With r2SCAN, we obtain for hexagonal Zr4GeC3 (P63/mmc, No. 194) a bulk modulus of 183 GPa. With r2SCAN+rVV10, we obtain for tetragonal CdSiSb2 (I-42d, No. 122) a bulk modulus of 54 GPa. With r2SCAN+U, we obtain for monoclinic Ag2NiMnO4 (P2/c, No. 13) a bulk modulus of 152 GPa. With r2SCAN, we obtain for tetragonal SrCu2S2 (I41/amd, No. 141) a bulk modulus of 46 GPa. With r2SCAN, we obtain for hexagonal Y2PdSb2 (P63mc, No. 186) a bulk modulus of 79 GPa. With r2SCAN, we obtain for tetragonal Ni7Cu2 (I4/mmm, No. 139) a bulk modulus of 205 GPa. Calculations on rhombohedral LaSeI (R-3m, No. 166) with r2SCAN yield a bulk modulus of 14 GPa. With r2SCAN, we obtain for tetragonal PrThPd6 (P4/mmm, No. 123) a bulk modulus of 136 GPa. With r2SCAN, we obtain for Nb3Se2 (I4/mmm) a bulk modulus of 59 GPa. With r2SCAN+rVV10, we obtain for tetragonal Ag2GaBO4 (I-4, No. 82) a bulk modulus of 158 GPa. Calculations on orthorhombic Y3HfAs4 (Cmmm, No. 65) with r2SCAN yield a bulk modulus of 94 GPa. Calculations on V6Mo5Rh (Immm) with r2SCAN yield a bulk modulus of 241 GPa. With r2SCAN, we obtain for rhombohedral Zr2Zn3Al (R-3m, No. 166) a bulk modulus of 116 GPa. Calculations on monoclinic Sr3PtZn3 (C2/m, No. 12) with r2SCAN yield a bulk modulus of 36 GPa. With r2SCAN, we obtain for hexagonal Sc2SbTe (P63/mmc, No. 194) a bulk modulus of 69 GPa. Calculations on Ni2AlO2(BO3) (Pbam) with r2SCAN+U yield a bulk modulus of 205 GPa.